DFT results

HSE06 predicts that CsVAs<sub>2</sub>O<sub>7</sub> (C2, no. 5) has a largest on-site spin moment of 1.874 Bohr magnetons.

SevenNet-0 (machine-learned potential) predicts that Cu<sub>2</sub>CdSiSe<sub>4</sub> (I-42m, no. 121) has a cell volume per atom of 23.1 A^3/atom.

PBEsol gives Y<sub>3</sub>Ru<sub>2</sub>Pb (P4/mmm, no. 123) a calculated bandgap energy of 0.00 eV.

PBEsol predicts that MgPd5Sn (P4/mmm) has a C33 of 179.4 GPa, a C44 of 71.25 GPa, a Hill-averaged Poisson ratio of 0.354, a v<sub>L</sub> (polycrystal) of 4.605 km s⁻¹, a transverse wave speed c<sub>T</sub> in a polycrystalline solid of 2.191 km s⁻¹ and a θ<sub>D</sub>^el of 287.9 K.

r²SCAN+rVV10+SOC predicts that ZrSnPt<sub>3</sub>Se<sub>10</sub> (P3m1, no. 156) (-0.8% (0001) biaxial strain) has a density of states within about 0.4 eV of the Fermi energy of 0.123 states/eV per atom.

PBEsol predicts that Co<sub>3</sub>Pt<sub>2</sub>Cu (C2/m, no. 12) has a magnetic moment of 0.95 Bohr magnetons per atom.

HSE06 predicts that BaAg<sub>2</sub>SiSe<sub>2</sub>Te<sub>2</sub> (Fmm2, no. 42) (+1% uniaxial strain parallel to [001]) has a calculated lowest direct band-gap energy E<sub>dir</sub> of 1.499 eV, a strain energy E<sub>s</sub> of 0.184 meV/atom and a uniaxial stress σ (positive in tension) of 0.224 GPa.

PBEsol gives Pb<sub>6</sub>S<sub>2</sub>SeTe<sub>3</sub> (C2/m, no. 12) a cell volume per atom of 29.7 A^3/atom.